{"compound": "AsSb", "space_group": "P63/mmc", "method": "LDA (VWN)", "remark": "doubtful: it includes the strain energy of another functional's geometry", "E − E(C2/m) [meV per atom]": 100.7}